D022 niobium trialuminide, r2SCAN structure by r²SCAN => ρλ along the a axis at constant λ 87.6 ×10⁻¹⁶ Ω m², ρλ along the c axis at constant λ 62.9 ×10⁻¹⁶ Ω m², ρ×λ figure of merit (constant mean free path, from the isotropic average of the conductivity tensor) 77.4 ×10⁻¹⁶ Ω m²